Calculated properties

Calculations on a neutral Va$_{Ge}$ center (site 5 of 5) in ordered Sn$_{0.1}$Si$_{0.4}$Ge$_{0.5}$ (space group Cm, No. 8) (30-atom cell, μ$_{i}$ = μ$_{i}$(pure element)) with PW91 (remark: doubtful: it includes the strain energy of another functional's geometry) yield a formation energy of 1.98 eV.

With DFT-LDA, we obtain for a neutral Mg vacancy in CaMg3O8 (space group R-3) (24-atom cell, from the pure elements) a formation energy of 7.97 eV.

Calculations on a neutral Al vacancy in GaAl2AsSb2 (space group Cm) (30-atom cell, from the pure elements) with DFT (PBEsol) (remark: doubtful) yield a formation energy of 2.44 eV.

With DFT (PBE), we obtain for a neutral Va$_{N}$ center (next to 1 Hf and 5 Zr) in hafnium zirconium nitride (HfZr$_{2}$N$_{3}$) (space group I4/mmm, No. 139) (30-atom cell, μ$_{i}$ = μ$_{i}$(pure element)) (remark: doubtful: it includes the strain energy of another functional's geometry) a formation energy of 3.12 eV.

With DFT (PBE), we obtain for a neutral Va$_{Al}$ center (site 2 of 3) in ordered ZnIn$_{0.5}$Al$_{1.5}$O$_{4}$ (space group Cm, No. 8) (28-atom cell, μ$_{i}$ = μ$_{i}$(pure element)) a formation energy of 10.82 eV.

With DFT (PBE), we obtain for a neutral Ge$_{Si}$ center in ordered Si$_{0.5}$Ge$_{0.5}$ (space group Pmma, No. 51) (32-atom supercell, Ge-rich conditions) a formation energy of 0.04 eV.

Calculations on a neutral Si$_{i}$ center in GeSi$_{2}$ (space group I$\bar{4}$m2, No. 119) (30-atom supercell, Si-rich conditions) with MACE-MPA-0 (machine-learned potential) yield a formation energy of 2.68 eV.

Calculations on a neutral Va$_{Zn}$ center (site 1 of 3) in ordered Mg$_{0.5}$Zn$_{0.5}$O (space group P3m1, No. 156) (36-atom cell, μ$_{i}$ = μ$_{i}$(pure element)) with SevenNet-0 (machine-learned potential) yield a formation energy of 5.51 eV.

Calculations on a neutral Va$_{S}$ center in GeSSe (space group P$\bar{3}$m1, No. 164) (54-atom cell, μ$_{i}$ = μ$_{i}$(pure element)) with r2SCAN+D3(BJ) yield a formation energy of 1.51 eV.

With DFT (PBE), we obtain for a neutral Pd$_{Si}$ center (next to 3 Ni and 6 Pd) in palladium nickel silicide (PdNiSi) (space group P31m, No. 157) (27-atom cell, μ$_{i}$ = μ$_{i}$(pure element)) a formation energy of 2.24 eV.

Calculations on a neutral P vacancy (next to 2 Al and 2 Au) in InAuAl2P4 (space group Pmm2) (32-atom cell, from the pure elements) with DFT (PBEsol) yield a formation energy of 1.36 eV.

Calculations on a neutral H interstitial in willemite-II Si3N4 (space group I-43d) (28-atom cell, Si-rich) with SevenNet-0 (machine-learned potential) yield a formation energy of 1.01 eV.

Calculations on a neutral As vacancy in a sheet of GeAsSe (24-atom cell, from the pure elements) with PBE+D3(BJ) (remark: doubtful: it includes the strain energy of another functional's geometry) yield a formation energy of 1.48 eV.

Calculations on a neutral Cd$_{Cr}$ center in cadmium selenochromite spinel (28-atom cell, μ$_{i}$ = μ$_{i}$(pure element)) with DFT (PBEsol) yield a formation energy of 0.98 eV.

With DFT (r2SCAN), we obtain for a neutral Va$_{C}$ center (next to 6 Hf) in hafnium titanium carbide (Hf$_{2}$TiC$_{3}$) (space group P$\bar{3}$m1, No. 164) (24-atom cell, μ$_{i}$ = μ$_{i}$(pure element)) a formation energy of 1.79 eV.

With r2SCAN+D3(BJ), we obtain for a neutral Mg$_{Zn}$ center in magnesium zinc oxide (Mg$_{2}$ZnO$_{3}$) (space group P$\bar{3}$m1, No. 164) (48-atom cell, μ$_{i}$ = μ$_{i}$(pure element)) (remark: doubtful: it includes the strain energy of another functional's geometry) a formation energy of -2.98 eV.

Calculations on a neutral Al$_{C}$ center in Nb$_{2}$AlC MAX phase (32-atom cell, μ$_{i}$ = μ$_{i}$(pure element)) with DFT (PBEsol) yield a formation energy of 6.04 eV.

With DFT (PBEsol), we obtain for a neutral Ga$_{P}$ center (site 1 of 4) in indium gallium phosphide (In$_{2}$Ga$_{5}$P$_{7}$) (space group Imm2, No. 44) (28-atom cell, μ$_{i}$ = μ$_{i}$(pure element)) a formation energy of 2.08 eV.

Calculations on a neutral Si$_{i}$ center in CaF2-type cobalt disilicide (24-atom supercell, Si-rich conditions) with SevenNet-0 (machine-learned potential) yield a formation energy of 1.75 eV.

Calculations on a neutral Va$_{C}$ center (site 5 of 8) in ordered Sn$_{0.125}$Si$_{0.875}$C (space group Cm, No. 8) (32-atom cell, μ$_{i}$ = μ$_{i}$(pure element)) with SevenNet-0 (machine-learned potential) yield a formation energy of 2.61 eV.

Calculations on a neutral Te-on-Pb antisite in PbMgSeTe (space group R3m) (28-atom cell, from the pure elements) with DFT (PBEsol) yield a formation energy of 1.89 eV.

Calculations on a neutral Va$_{Zn}$ center (site 4 of 5) in ordered Mg$_{0.375}$Zn$_{0.625}$S$_{0.5}$Se$_{0.5}$ (space group Pm, No. 6) (32-atom cell, μ$_{i}$ = μ$_{i}$(pure element)) with MACE-MPA-0 (machine-learned potential) yield a formation energy of 3.07 eV.

With r2SCAN+rVV10, we obtain for a neutral Nb-on-Ta antisite (site 3 of 5) in Ta5NbN6 (space group Pm) (24-atom cell, from the pure elements) a formation energy of 0.01 eV.

Calculations on a neutral Va$_{Hf}$ center in hafnium tantalum carbide (HfTaC$_{2}$) (space group R$\bar{3}$m, No. 166) (28-atom cell, μ$_{i}$ = μ$_{i}$(pure element)) with PET-MAD-S 1.6 (machine-learned potential) yield a formation energy of 6.21 eV.

Calculations on a neutral Va$_{N}$ center in Hf$_{2}$TiCN$_{2}$ (space group P$\bar{3}$m1, No. 164) (24-atom cell, μ$_{i}$ = μ$_{i}$(pure element)) with PET-OMat-S (machine-learned potential) yield a formation energy of 3.14 eV.

Calculations on a neutral Be$_{Zn}$ center in beryllium zinc selenide (BeZnSe$_{2}$) (space group P3m1, No. 156) (36-atom cell, μ$_{i}$ = μ$_{i}$(pure element)) with DFT (PBE) yield a formation energy of -0.28 eV.

With SevenNet-l3i5 (machine-learned potential), we obtain for a neutral Te$_{Ti}$ center in WTiS$_{2}$Te$_{2}$ (space group P$\bar{6}$m2, No. 187) (24-atom cell, μ$_{i}$ = μ$_{i}$(pure element)) (remark: doubtful: it includes the strain energy of another functional's geometry) a formation energy of 4.90 eV.

With PET-OMat-S (machine-learned potential), we obtain for a neutral N vacancy in Ba2N (space group R-3m) (36-atom cell, Ba-rich) a formation energy of 0.50 eV.

With PET-MAD-S 1.6 (machine-learned potential), we obtain for a neutral Zr$_{Hf}$ center (site 3 of 3) in intermetallic Hf$_{3}$Zr$_{4}$Sn (space group Pmm2, No. 25) (32-atom cell, μ$_{i}$ = μ$_{i}$(pure element)) a formation energy of -0.04 eV.

With PBE+D3(BJ), we obtain for a neutral Te vacancy (site 1 of 4) in BiSb3Se2Te4 (space group P1) (30-atom cell, from the pure elements) a formation energy of 1.50 eV.

With PET-OMAD-S (machine-learned potential), we obtain for a neutral Ga$_{Bi}$ center in zincblende gallium bismide (32-atom supercell, Ga-rich conditions) a formation energy of 0.69 eV.

Calculations on a neutral Al-on-In antisite in CdAlInTe4 (space group I-4) (35-atom cell, from the pure elements) with DFT (PBE) yield a formation energy of -0.25 eV.